4H-SiC in P63mc, Ga on C's site, 4H polytype, hexagonal (h) C site, charge +1, 2 unpaired electrons, no free-carrier scattering, 1e20 defects/cm³, averaged over directions
functional: r2SCAN + T-matrix and Boltzmann transport
remark: this method missed its lab check on dopants that give free carriers; the defect's scattering is probably a little low; leaves out scattering by the defect's spin or reorientation
lattice thermal conductivity at 300 K (with only the defect's force-constant change): 166 W/(m K)

magnesium monoxide in Fm-3m, Mn_Mg, q = +2, S = 3/2, without phonon–carrier scattering, n_def = 1×10²⁰ cm⁻³
functional: r2SCAN + T-matrix and Boltzmann transport
remark: this method missed its lab check on dopants that give free carriers; the defect's scattering is probably a little low; leaves out scattering by the defect's spin or reorientation
lattice thermal conductivity at 300 K (free paths limited by boundaries to 20 nm): 16.9 W/(m K)
lattice thermal conductivity at 300 K (free paths limited by boundaries to 100 nm): 26.8 W/(m K)
lattice thermal conductivity at 300 K (free paths limited by boundaries to 1000 nm): 36.2 W/(m K)

monoclinic hafnium dioxide, C_Hf, charge state 0, off-center C resembling a vacancy-interstitial pair, defect density 1e20 cm⁻³, directional average
functional: PBEsol (partly with r2SCAN force constants) + T-matrix and Boltzmann transport
remark: the same calculation in r2SCAN missed its lab check; the host's anharmonic force constants fit less well than usual
lattice thermal conductivity at 300 K (with only the defect's mass change): 12.2 W/(m K)
lattice thermal conductivity at 300 K (with only the defect's force-constant change): 8.99 W/(m K)

wurtzite zinc monoxide in P6_3mc, Ga_Zn, defect charge +1, conc. 1E20 cm-3, w/o free-carrier scattering, directional avg.
functional: r2SCAN + T-matrix and Boltzmann transport
remark: this method missed its lab check on dopants that give free carriers; the defect's scattering is probably a little low
lattice thermal conductivity at 300 K (with only the defect's force-constant change): 43.9 W/(m K)

zinc-blende InP in F-43m, Sb on In's site, charge +2, no free-carrier scattering
functional: r2SCAN + T-matrix and Boltzmann transport
remark: this method missed its lab check on dopants that give free carriers; the defect's scattering is probably a little low
lattice thermal conductivity at 300 K (1e17 defects/cm³): 64.2 W/(m K)
lattice thermal conductivity at 300 K (1e18 defects/cm³): 63.7 W/(m K)
lattice thermal conductivity at 300 K (1e19 defects/cm³): 59.3 W/(m K)
lattice thermal conductivity at 300 K (1e20 defects/cm³): 40.5 W/(m K)
lattice thermal conductivity at 300 K (1e21 defects/cm³): 19.4 W/(m K)

cubic diamond (carbon), W_C, 1 × 10²⁰ cm⁻³ defects in the +1 charge state, 1 unpaired electron each, excluding scattering by free carriers
functional: HSE06 (partly with r2SCAN force constants) + T-matrix and Boltzmann transport
remark: the same calculation in r2SCAN missed its lab check on dopants that give free carriers; leaves out scattering by the defect's spin or reorientation; rough, as its electronic state depends on the k-points; the force constants are rough
lattice thermal conductivity at 300 K (free paths limited by boundaries to 20 nm): 59.7 W/(m K)
lattice thermal conductivity at 300 K (free paths limited by boundaries to 100 nm): 147 W/(m K)
lattice thermal conductivity at 300 K (free paths limited by boundaries to 1000 nm): 247 W/(m K)

diamond cubic elemental silicon in Fd-3m, Ru_Si, uncharged
functional: PBEsol (partly with r2SCAN force constants) + T-matrix and Boltzmann transport
remark: the same calculation in r2SCAN missed its lab check; from a small supercell, whose images affect the defect strongly
lattice thermal conductivity at 300 K (1e17 defects/cm³): 131 W/(m K)
lattice thermal conductivity at 300 K (1e18 defects/cm³): 127 W/(m K)
lattice thermal conductivity at 300 K (1e19 defects/cm³): 110 W/(m K)
lattice thermal conductivity at 300 K (1e20 defects/cm³): 66.7 W/(m K)
lattice thermal conductivity at 300 K (1e21 defects/cm³): 25.2 W/(m K)

β-Ga2O3 in C2/m, As on O's site, threefold (two tetrahedral Ga neighbors) O site, charge -1, As relaxed off the site, no free-carrier scattering, averaged over directions
functional: HSE06 (partly with r2SCAN force constants) + T-matrix and Boltzmann transport
remark: the same calculation in r2SCAN missed its lab check on dopants that give free carriers; the defect's scattering is probably a little low
lattice thermal conductivity at 300 K (1e17 defects/cm³): 16.2 W/(m K)
lattice thermal conductivity at 300 K (1e18 defects/cm³): 16.2 W/(m K)
lattice thermal conductivity at 300 K (1e19 defects/cm³): 15.6 W/(m K)
lattice thermal conductivity at 300 K (1e20 defects/cm³): 12.3 W/(m K)
lattice thermal conductivity at 300 K (1e21 defects/cm³): 6.36 W/(m K)

cubic aluminum monophosphide, S_P, charge state +1, free-carrier scattering neglected
functional: PBEsol (partly with r2SCAN force constants) + T-matrix and Boltzmann transport
remark: the same calculation in r2SCAN missed its lab check on dopants that give free carriers; the defect's scattering is probably a little low
lattice thermal conductivity at 300 K (1e17 defects/cm³): 82.6 W/(m K)
lattice thermal conductivity at 300 K (1e18 defects/cm³): 82.6 W/(m K)
lattice thermal conductivity at 300 K (1e19 defects/cm³): 82.2 W/(m K)
lattice thermal conductivity at 300 K (1e20 defects/cm³): 78.3 W/(m K)
lattice thermal conductivity at 300 K (1e21 defects/cm³): 59.3 W/(m K)

wurtzite gallium mononitride, Gd_Ga, direction-averaged, at a neutral defect density of 1e20 cm^-3
functional: HSE06 (partly with r2SCAN force constants) + T-matrix and Boltzmann transport
remark: the same calculation in r2SCAN missed its lab check; from a small supercell, whose images affect the defect strongly
lattice thermal conductivity at 300 K (free paths limited by boundaries to 20 nm): 16.9 W/(m K)
lattice thermal conductivity at 300 K (free paths limited by boundaries to 100 nm): 35.9 W/(m K)
lattice thermal conductivity at 300 K (free paths limited by boundaries to 1000 nm): 59.6 W/(m K)

zinc-blende gallium monoarsenide in F-43m, Li_i, charge state +1, free-carrier scattering neglected
functional: PBEsol (partly with r2SCAN force constants) + T-matrix and Boltzmann transport
remark: the same calculation in r2SCAN missed its lab check on dopants that give free carriers; the defect's scattering is probably a little low
lattice thermal conductivity at 300 K (1e17 defects/cm³): 35.9 W/(m K)
lattice thermal conductivity at 300 K (1e18 defects/cm³): 35.9 W/(m K)
lattice thermal conductivity at 300 K (1e19 defects/cm³): 35.2 W/(m K)
lattice thermal conductivity at 300 K (1e20 defects/cm³): 30.8 W/(m K)
lattice thermal conductivity at 300 K (1e21 defects/cm³): 19.9 W/(m K)

alpha-Al2O3 in R-3c, As on Al's site, neutral, 1e20 defects/cm³, averaged over directions
functional: HSE06 (partly with r2SCAN force constants) + T-matrix and Boltzmann transport
remark: the same calculation in r2SCAN missed its lab check
lattice thermal conductivity at 300 K (with only the defect's mass change): 32.1 W/(m K)
lattice thermal conductivity at 300 K (with only the defect's force-constant change): 31.5 W/(m K)

gallium(III) antimonide-I, Si_Sb, charge state -1, free-carrier scattering neglected
functional: r2SCAN + T-matrix and Boltzmann transport
remark: this method missed its lab check on dopants that give free carriers; the defect's scattering is probably a little low
lattice thermal conductivity at 300 K (1e17 defects/cm³): 36.2 W/(m K)
lattice thermal conductivity at 300 K (1e18 defects/cm³): 36.1 W/(m K)
lattice thermal conductivity at 300 K (1e19 defects/cm³): 34.7 W/(m K)
lattice thermal conductivity at 300 K (1e20 defects/cm³): 26.5 W/(m K)
lattice thermal conductivity at 300 K (1e21 defects/cm³): 11.5 W/(m K)

diamond-cubic germanium in Fd-3m, substitutional vanadium atom, q = -1, S = 2/2, without phonon–carrier scattering, n_def = 1×10²⁰ cm⁻³
functional: PBEsol (partly with r2SCAN force constants) + T-matrix and Boltzmann transport
remark: the same calculation in r2SCAN missed its lab check on dopants that give free carriers; leaves out scattering by the defect's spin or reorientation; from a small supercell, whose images affect the defect strongly; the host's gap nearly or wholly closes in this functional
lattice thermal conductivity at 300 K (free paths limited by boundaries to 20 nm): 5.67 W/(m K)
lattice thermal conductivity at 300 K (free paths limited by boundaries to 100 nm): 10.3 W/(m K)
lattice thermal conductivity at 300 K (free paths limited by boundaries to 1000 nm): 16.8 W/(m K)

BN in F-43m, H on N's site, charge +2, no free-carrier scattering, 1e20 defects/cm³
functional: HSE06 (partly with r2SCAN force constants) + T-matrix and Boltzmann transport
remark: the same calculation in r2SCAN missed its lab check on dopants that give free carriers; the defect's scattering is probably a little low; from a small supercell, whose images affect the defect strongly; rough, as a distortion around the defect is nearly unstable
lattice thermal conductivity at 300 K (with only the defect's force-constant change): 403 W/(m K)

aluminium antimonide in F-43m, In_Al, uncharged
functional: PBEsol (partly with r2SCAN force constants) + T-matrix and Boltzmann transport
remark: the same calculation in r2SCAN missed its lab check
lattice thermal conductivity at 300 K (1e17 defects/cm³): 40.7 W/(m K)
lattice thermal conductivity at 300 K (1e18 defects/cm³): 40.1 W/(m K)
lattice thermal conductivity at 300 K (1e19 defects/cm³): 36.0 W/(m K)
lattice thermal conductivity at 300 K (1e20 defects/cm³): 23.8 W/(m K)
lattice thermal conductivity at 300 K (1e21 defects/cm³): 10.9 W/(m K)

zinc-blende ZnSe, Be_Zn, with 1 × 10²⁰ cm⁻³ of charge-neutral defects
functional: r2SCAN + T-matrix and Boltzmann transport
remark: this method missed its lab check; a lower structure may have been missed; this charge state may not be the stable one
lattice thermal conductivity at 300 K (with only the defect's mass change): 16.2 W/(m K)
lattice thermal conductivity at 300 K (with only the defect's force-constant change): 16.7 W/(m K)

c-boron monoarsenide, P_B, 1 × 10²⁰ cm⁻³ defects in the +1 charge state, 1 unpaired electron each, excluding scattering by free carriers
functional: HSE06 (partly with r2SCAN force constants) + T-matrix and Boltzmann transport
remark: the same calculation in r2SCAN missed its lab check on dopants that give free carriers; leaves out scattering by the defect's spin or reorientation; rough, as its electronic state depends on the k-points
lattice thermal conductivity at 300 K (with only the defect's mass change): 807 W/(m K)
lattice thermal conductivity at 300 K (with only the defect's force-constant change): 125 W/(m K)

wurtzite aluminium nitride in P6_3mc, Fe_Al, neutral defect with 5 unpaired electrons, concentration 1 × 10²⁰ cm⁻³, directionally averaged
functional: HSE06 (partly with r2SCAN force constants) + T-matrix and Boltzmann transport
remark: the same calculation in r2SCAN missed its lab check; leaves out scattering by the defect's spin or reorientation
lattice thermal conductivity at 300 K (with only the defect's mass change): 227 W/(m K)
lattice thermal conductivity at 300 K (with only the defect's force-constant change): 299 W/(m K)

wurtzite beryllium monoxide in P6_3mc, Cr_Be, q = -1, S = 5/2, without phonon–carrier scattering, orientational average
functional: PBEsol (partly with r2SCAN force constants) + T-matrix and Boltzmann transport
remark: the same calculation in r2SCAN missed its lab check on dopants that give free carriers; the defect's scattering is probably a little low; leaves out scattering by the defect's spin or reorientation
lattice thermal conductivity at 300 K (1e17 defects/cm³): 370 W/(m K)
lattice thermal conductivity at 300 K (1e18 defects/cm³): 363 W/(m K)
lattice thermal conductivity at 300 K (1e19 defects/cm³): 310 W/(m K)
lattice thermal conductivity at 300 K (1e20 defects/cm³): 156 W/(m K)
lattice thermal conductivity at 300 K (1e21 defects/cm³): 44.2 W/(m K)

IGZO in R3m, Se_O, ordered structure, O site coordinated by 1 Ga and 3 Zn, neutral charge state, defect concentration 1×10²⁰ cm⁻³, directionally averaged
functional: r2SCAN + T-matrix and Boltzmann transport
remark: this method missed its lab check; the real, disordered material conducts heat much less well
lattice thermal conductivity at 300 K (with only the defect's mass change): 22.9 W/(m K)
lattice thermal conductivity at 300 K (with only the defect's force-constant change): 21.2 W/(m K)

bixbyite In2O3 in Ia-3, Li on In's site, C2-symmetric In site, charge -2, no free-carrier scattering, 1e20 defects/cm³
functional: PBEsol (partly with r2SCAN force constants) + T-matrix and Boltzmann transport
remark: the same calculation in r2SCAN missed its lab check on dopants that give free carriers; the defect's scattering is probably a little low; the change in the bonds probably reaches beyond the atoms calculated; rough, as an atom is too loosely held to be harmonic
lattice thermal conductivity at 300 K (free paths limited by boundaries to 20 nm): 3.19 W/(m K)
lattice thermal conductivity at 300 K (free paths limited by boundaries to 100 nm): 5.12 W/(m K)
lattice thermal conductivity at 300 K (free paths limited by boundaries to 1000 nm): 8.45 W/(m K)

beta-Si3N4 in P63/m, As on N's site, 6h N site, charge +2, As relaxed off the site, like an interstitial beside a vacancy, no free-carrier scattering, 1e20 defects/cm³, averaged over directions
functional: PBEsol (partly with r2SCAN force constants) + T-matrix and Boltzmann transport
remark: the same calculation in r2SCAN missed its lab check on dopants that give free carriers; this method makes the pure crystal's conductivity far too high
lattice thermal conductivity at 300 K (with only the defect's mass change): 84.0 W/(m K)

rutile tin(IV) oxide, Li_Sn, defect charge -3, conc. 1E20 cm-3, w/o free-carrier scattering, directional avg.
functional: HSE06 (partly with r2SCAN force constants) + T-matrix and Boltzmann transport
remark: the same calculation in r2SCAN missed its lab check on dopants that give free carriers; the defect's scattering is probably a little low
lattice thermal conductivity at 300 K (free paths limited by boundaries to 20 nm): 9.28 W/(m K)
lattice thermal conductivity at 300 K (free paths limited by boundaries to 100 nm): 15.5 W/(m K)
lattice thermal conductivity at 300 K (free paths limited by boundaries to 1000 nm): 23.3 W/(m K)